open-framework elemental silicon (Si24) by DFT (r2SCAN) → shortest Si–Si bond length 2.34 Å
CsPd₂Bi₂ (C2/m) by r²SCAN+rVV10 → minimum Pd–Bi interatomic distance 2.70 Å, minimum Cs–Pd interatomic distance 3.79 Å
Ba₄In₂Te₂S₅ (P4/mbm) by r²SCAN+rVV10 → minimum In–S interatomic distance 2.45 Å, minimum In–Te interatomic distance 2.82 Å, minimum Ba–S interatomic distance 3.08 Å
Co₂SeS₃ (P3̄m1) by r²SCAN+rVV10 → minimum Co–S interatomic distance 2.23 Å, minimum Co–Se interatomic distance 2.35 Å